Simulation summary

r2SCAN predicts that the (001) surface of CrMn<sub>2</sub>AlB<sub>4</sub> (chromium manganese aluminum boride) in Pmmm has a work function of 4.1 eV.
r2SCAN gives the (110) surface of Y<sub>2</sub>MgCu<sub>2</sub> intermetallic in P4/mbm a work function of 3.5 eV.
r2SCAN predicts that the (221) Cu3Au-type CdPt<sub>3</sub> surface has a work function of 4.9 eV.
r2SCAN predicts that the (103) surface of Sc4Co3Ru in P4/mmm has a work function of 3.6 eV.
r²SCAN+rVV10 gives the (130) surface of Nb<sub>5</sub>S<sub>4</sub> (niobium sulfide) in I4/m a work function of 3.8 eV.
r2SCAN predicts that the (102) surface of Cu<sub>3</sub>GaSe<sub>4</sub> (copper gallium selenide) in I-42m has a work function of 5.6 eV.
PBEsol predicts that the (10-10) surface of Y3SiN2 in P63/mmc has a work function of 2.6 eV.
r2SCAN predicts that the (10-12) molybdenum triboride surface in R-3m has a work function of 5.1 eV.
r2SCAN predicts that the (001) surface of MgZr<sub>2</sub>In<sub>3</sub> intermetallic in Cmmm has a work function of 4.0 eV.
r2SCAN gives the (110) surface of HfZrTc<sub>2</sub> intermetallic in Fm-3m a work function of 4.3 eV.
r2SCAN gives the (10-10) surface of V5Ge3B in P63/mcm a work function of 4.7 eV.
r2SCAN predicts that the (210) surface of V<sub>2</sub>WMo intermetallic in F-43m has a work function of 4.1 eV.
r2SCAN gives the (151) surface of TiCo5 in Cmmm a work function of 4.4 eV.
r2SCAN gives the (110) surface of SrCd intermetallic in Pm-3m a work function of 2.9 eV.
r2SCAN gives the (010) surface of Ni<sub>5</sub>Ge<sub>3</sub> (nickel germanide) in C2/c (spin polarization neglected) a work function of 4.8 eV.
PBEsol gives the (201) surface of Y<sub>2</sub>Zr<sub>2</sub>N<sub>3</sub> (yttrium zirconium nitride) in C2/m a work function of 3.1 eV.